First-principles data

Crystal & System & Method & Harmonic mean of the directional hole effective masses [mₑ] \\
\hline
B1 RbI & at 2 GPa & GLLB-SC & 1.025 \\